Calculated properties

- amorphous In-Ga-O with In:Ga = 1:2, Ga atom (bonded to 5 O at 1.84 to 2.18 Å), no defects, quench #4: r²SCAN (remark: such values missed their lab check; a learned potential made the glass) ⁷¹Ga C_Q -18.3 MHz, quadrupolar asymmetry 0.45
- amorphous Ga-Zn oxide (Ga:Zn = 2:1), Ga atom (bonded to 4 O; 3.62 Å from the defect) at an O vacancy (charge 0; the missing O was bonded to 2 Ga and 1 Zn; nearest metals Ga at 1.6 Å, Zn at 1.8 Å, Ga at 2.3 Å, Ga at 2.5 Å and Zn at 3.4 Å): r²SCAN (remark: such values missed their lab check; a learned potential made the glass) ⁷¹Ga C_Q 21.2 MHz, quadrupolar asymmetry 0.16